Calculated properties

Sulfur diffusing interstitially in AlNi (#221) (S surrounded by 2 Ni and 3 Al at the rate-determining saddle point for three-dimensional diffusion) was studied in DFT-r2SCAN, where its shortest sulfur-nickel distance equals 2.03 Å, its shortest sulfur-aluminum distance equals 2.09 Å, its distance between the S atom and the closest Al site of the perfect lattice equals 1.40 Å and its jump length of S equals 1.34 Å.

substitutional S (Ni site) at the (111) twin boundary of NiSi in the MnP structure (solute coverage of 0.88 nm⁻²) was studied in DFT-r2SCAN, where its minimum S-Ni internuclear distance equals 2.23 Å, its minimum S-Si internuclear distance equals 2.26 Å and its increase in normal expansion over the pure, solute-free grain boundary equals 0.09 Å.